## Ni3Al4(001) slab (C2/m, No. 12), 9.0 Å thick
PBEsol results
specific surface energy: 1.63 J/m^2